First-principles data

Q: What does r2SCAN+rVV10 give for orthorhombic Cd(NO3)2·4H2O in Fdd2?
A: The electron occupation of the 2p subshell per oxygen atom is 4.7 and the mean energy of the filled oxygen 2p states measured from the valence band edge is -3.35 eV.

Task: estimate the r2SCAN+U+rVV10 result for Cs3PbMn2Br9 in P-3m1.
Answer: electron density-of-states effective mass 0.38 m_0, effective density of states at the conduction band edge at 300 K 6e+18 per cm³, energy of the next same-spin conduction band above the lowest conduction band 0.64 eV, hole effective mass m_p* 1.4 m_0, density-of-states mass m_d* for holes 2.3 m_0 and N_v at 300 K 8.7e+19 per cm³

Task: estimate the r2SCAN result for tetragonal intermetallic Pd3Zn in I4/mmm.
Answer: N_4d(E_F) of Pd in states/(eV·Pd atom) 1.07 and N_3d(E_F) of Zn in states/(eV·Zn atom) 0.010

Q: What does r2SCAN+rVV10 shifted to the HSE06 gap give for monoclinic gallium aluminum sulfide GaAlS3 in P21/m?
A: The threshold energy for direct absorption of 1 per micrometer is 3.40 eV, the calculated absorption onset relative to the band gap is 0.72 eV, the threshold energy for direct absorption of 10 per micrometer is 4.31 eV, the 589 nm absorption coefficient due to k-conserving transitions is 0.00 per μm and the ideal solar cell efficiency η (thickness L = 0.5 μm, direct absorption) is 1.4 %.

Q: What does r2SCAN give for monoclinic hafnium titanium carbide Hf5TiC6 in C2/m?
A: The electronic DOS at the Fermi energy is 0.12 per eV per atom.

Task: estimate the r2SCAN result for CaMoON2 in P1.
Answer: energy above the convex hull 88 meV per atom, energy of cohesion 5.49 eV/atom and ρ_calc 4.86 g/cm^3

Task: estimate the r2SCAN+rVV10 result for monoclinic BaAg2SiSe2S2 in C2.
Answer: ΔH_f -0.99 eV/atom

Task: estimate the r2SCAN result for rhombohedral potassium cadmium fluoride K4CdF6 in R-3c.
Answer: energy above the convex hull 4 meV per atom, energy of cohesion 3.71 eV/atom and ρ_calc 3.29 g/cm^3